Simulation summary

compound  case  method  remark  result
In_Ir in the outermost atomic layer of Ir(111)  -  RPBE on rescaled rev-vdW-DF2 geometries  the same calculation in rev-vdW-DF2 missed its lab check on pure metals  ΔE for host + InH3(g) → host with In in place of one Ir + 3/2 H2(g) + Ir(s) -2.87 eV; impurity segregation energy, E(this site) − E(same site type 4.4 Å deep) -2.04 eV
S-doped Cu(110) (one substitutional dopant, site 2.5 Å below the surface)  -  RPBE on rescaled rev-vdW-DF2 geometries  the same calculation in rev-vdW-DF2 missed its lab check on pure metals  reaction energy for substituting S for Cu, consuming H2S(g) and releasing H2(g) and Cu(s) 1.08 eV; impurity segregation energy, E(this site) − E(same site type 3.7 Å deep) -0.05 eV
substitutional Cl at the Al site 5.5 Å below the Al-terminated γ-TiAl(110) surface  orientation given in four-atom-cell notation  RPBE on rescaled rev-vdW-DF2 geometries  the same calculation in rev-vdW-DF2 missed its lab check on pure metals  E_sub (Cl from HCl(g) − ½H2(g), Al to Al(s)) 2.87 eV
substitutional C on the Si site 0.6 Å below the Ni-terminated δ-Ni2Si(100) surface  lattice parameters b < a < c  r2SCAN+rVV10 on rescaled rev-vdW-DF2 geometries  the same calculation in rev-vdW-DF2 missed its lab check on pure metals; the clean slab may be magnetic  substitutional defect formation energy (μ_C from gaseous CH4 minus 2 H2, μ_Si from bulk solid Si) 3.78 eV
one oxygen atom incorporated on the aluminum sublattice of RhAl at 4.3 Å below the Al/Rh-terminated (110) face  off-site relaxation of O  r2SCAN+rVV10 on rescaled rev-vdW-DF2 geometries  the same calculation in rev-vdW-DF2 missed its lab check on pure metals  reaction energy for substituting O for Al, consuming H2O(g) and releasing H2(g) and Al(s) 5.53 eV
O substituting for one Ti atom 2.8 Å beneath the Si/Ti-terminated (131) surface of C54 TiSi2  cell edges a₀ < b₀ < c₀, O sits off the site in the optimized structure  rev-vdW-DF2  this method missed its lab check on pure metals  reaction energy for substituting O for Ti, consuming H2O(g) and releasing H2(g) and Ti(s) 3.19 eV; impurity segregation energy, E(this site) − E(same site type 4.6 Å deep) -0.10 eV
I in place of one N atom in the top plane of the N-terminated ε-TaN(10-11) surface  off-site relaxation of I  BEEF-vdW on rescaled rev-vdW-DF2 geometries  the same calculation in rev-vdW-DF2 missed its lab check on pure metals; metastable, as the impurity lies lower away from the site  substitution energy (I taken from gaseous HI minus ½ H2, N returned to gaseous NH3 minus 3/2 H2) -0.35 eV; impurity segregation energy, E(this site) − E(same site type 4.8 Å deep) -10.87 eV
As-doped Rh(100) (one substitutional dopant, site 1.8 Å below the surface)  -  RPBE on rescaled rev-vdW-DF2 geometries  the same calculation in rev-vdW-DF2 missed its lab check on pure metals  ΔE for host + AsH3(g) → host with As in place of one Rh + 3/2 H2(g) + Rh(s) -0.53 eV; impurity segregation energy, E(this site) − E(same site type 3.7 Å deep) -0.16 eV
Ni/Si-terminated NiSi(010) with one Si atom 5.0 Å below the surface replaced by I  lattice parameters b < a < c  BEEF-vdW on rescaled rev-vdW-DF2 geometries  the same calculation in rev-vdW-DF2 missed its lab check on pure metals  E_sub (I from HI(g) − ½H2(g), Si to Si(s)) 3.67 eV
one nickel atom incorporated on the cobalt sublattice of CoSi at 0.1 Å below the Co/Si-terminated (100) face  -  RPBE on rescaled rev-vdW-DF2 geometries  the same calculation in rev-vdW-DF2 missed its lab check on pure metals; the clean slab may be magnetic  substitution energy (Ni taken from ferromagnetic solid Ni, Co returned to ferromagnetic solid Co) -0.31 eV
Mo_Al in Al3Ti(110) (Al-terminated, top-plane site)  -  rev-vdW-DF2  this method missed its lab check on pure metals  substitution energy of Mo for Al relative to bulk Mo and bulk Al 1.99 eV; impurity segregation energy, E(this site) − E(same site type 5.4 Å deep) 0.71 eV
S-doped Ru(10-10) (one substitutional dopant, site 3.0 Å below the surface)  -  RPBE on rescaled rev-vdW-DF2 geometries  the same calculation in rev-vdW-DF2 missed its lab check on pure metals  reaction energy for substituting S for Ru, consuming H2S(g) and releasing H2(g) and Ru(s) 2.38 eV; impurity segregation energy, E(this site) − E(same site type 4.6 Å deep) -0.02 eV
Rh atom occupying an W site in amorphous W2N  mean value over the sites sampled  PBEsol on r2SCAN geometries  not checked against measurements; a learned potential made the glass  E_f of the substitutional defect relative to bulk Rh and bulk W -0.34 eV
Mo in place of one Si atom 2.7 Å below the Si-terminated hexagonal MoSi2(10-11) surface  -  RPBE on rescaled rev-vdW-DF2 geometries  the same calculation in rev-vdW-DF2 missed its lab check on pure metals  substitution energy of Mo for Si relative to bulk Mo and bulk Si 1.71 eV; impurity segregation energy, E(this site) − E(same site type 4.5 Å deep) -0.53 eV
one molybdenum atom incorporated on the aluminum sublattice of NiAl at 4.2 Å below the Al/Ni-terminated (110) face  -  RPBE on rescaled rev-vdW-DF2 geometries  the same calculation in rev-vdW-DF2 missed its lab check on pure metals  substitution energy of Mo for Al relative to bulk Mo and bulk Al 2.23 eV
Ru in place of one Al atom 5.3 Å below the Al-terminated Al3Ta(110) surface  -  BEEF-vdW on rescaled rev-vdW-DF2 geometries  the same calculation in rev-vdW-DF2 missed its lab check on pure metals  substitution energy of Ru for Al relative to bulk Ru and bulk Al 0.69 eV
Ta in place of one Ir atom 0.8 Å below the Si-terminated IrSi(011) surface  axes b < a < c  r2SCAN+rVV10 on rescaled rev-vdW-DF2 geometries  the same calculation in rev-vdW-DF2 missed its lab check on pure metals  substitution energy of Ta for Ir relative to bulk Ta and bulk Ir 1.04 eV; impurity segregation energy, E(this site) − E(same site type 3.5 Å deep) 0.26 eV
one Ti atom filling a single Ru vacancy 1.3 Å beneath the Al-terminated (100) facet of RuAl  -  rev-vdW-DF2  this method missed its lab check on pure metals  substitution energy of Ti for Ru relative to bulk Ti and bulk Ru 0.59 eV; impurity segregation energy, E(this site) − E(same site type 4.3 Å deep) 0.72 eV
Al/Co-terminated CoAl(110) with one Co atom 2.1 Å below the surface replaced by Ta  -  BEEF-vdW on rescaled rev-vdW-DF2 geometries  the same calculation in rev-vdW-DF2 missed its lab check on pure metals  substitution energy of Ta for Co relative to solid Ta and ferromagnetic bulk Co 1.44 eV
Co/Si-terminated CoSi2(110) with one Si atom 1.9 Å below the surface replaced by F  -  BEEF-vdW on rescaled rev-vdW-DF2 geometries  the same calculation in rev-vdW-DF2 missed its lab check on pure metals; metastable, as the impurity lies over 1 eV lower away from the site  E_sub (F from HF(g) − ½H2(g), Si to Si(s)) 3.22 eV; impurity segregation energy, E(this site) − E(same site type 3.8 Å deep) 0.42 eV
C_Mo in the outermost atomic layer of Mo(111)  off-site relaxation of C  rev-vdW-DF2  this method missed its lab check on pure metals  substitutional defect formation energy (μ_C from gaseous CH4 minus 2 H2, μ_Mo from bulk solid Mo) 1.54 eV; impurity segregation energy, E(this site) − E(same site type 5.2 Å deep) -2.24 eV
P in place of one Ta atom 0.8 Å below the Si-terminated TaSi2(10-12) surface  P relaxes off the site  rev-vdW-DF2  this method missed its lab check on pure metals  ΔE for host + PH3(g) → host with P in place of one Ta + 3/2 H2(g) + Ta(s) 1.44 eV
Ni_W in the outermost atomic layer of W(110)  -  rev-vdW-DF2  this method missed its lab check on pure metals  substitution energy E_sub (Ni from FM bulk Ni, W to bulk W) 0.05 eV; impurity segregation energy, E(this site) − E(same site type 4.4 Å deep) -1.02 eV
one As atom filling a single Mo vacancy 1.5 Å beneath the Si-terminated (110) facet of Mo3Si  off-site relaxation of As  RPBE on rescaled rev-vdW-DF2 geometries  the same calculation in rev-vdW-DF2 missed its lab check on pure metals  ΔE for host + AsH3(g) → host with As in place of one Mo + 3/2 H2(g) + Mo(s) 0.25 eV; impurity segregation energy, E(this site) − E(same site type 4.1 Å deep) -1.17 eV